Calculated properties

formula & space group & case & functional & remark & result & experiment \\
\hline
CsK3Br4 & Im-3m & Te substituting for Br, 1 in 16 & RPBE & doubtful: it includes the strain energy of another functional's geometry & substitution energy E$_{sub}$ 2.72 eV & - \\
TiVO$_{4}$ (010) & #65 & film thickness 13.1 Å & PBE & - & WF 5.38 eV & - \\
Y$_{3}$Sb$_{2}$As & #71 & - & PBE & - & near-Fermi-level density of states (DOS, window half-width ≈ 0.4 eV) 0.164 states/eV per atom; Drude plasma energy ħω_p averaged over directions 2.472 eV; direction-averaged ρλ 56.29 10⁻¹⁶ Ω m²; mixing energy relative to YSb and YAs in the Fm$\bar{3}$m structure 24.25 meV per atom & - \\
Ni$_{2}$B (100) & #140 & film thickness 9.9 Å & LDA & - & calculated band gap 0.00 eV & bulk Ni2B (I4/mcm): band gap 0 eV (metallic, no gap) \\
ordered AlP$_{0.2}$As$_{0.8}$ & #160 & neutral P-on-As antisite (P$_{\mathrm{As}}$) (site 3 of 4), 40-atom supercell, elemental reference states & PET-OMat-S (machine-learned potential) & - & formation energy -0.27 eV & - \\
2H-VS$_{2}$ & #194 & - & PBE+D3(BJ) & - & near-Fermi-level density of states (DOS, window half-width ≈ 0.2 eV) 0.451 states/eV per atom; spin polarization near the Fermi level -35.37 %; largest on-site spin moment 0.720 μB & - \\
FeNiB$_{2}$ (010) & #31 & film thickness 15.3 Å & PBEsol & - & WF 4.56 eV & - \\
ordered W$_{0.5}$Mo$_{0.5}$O$_{3}$ & #26 & free-standing 2D crystal, 2-layer slab & HSE06@PBE & - & calculated band gap 2.23 eV & - \\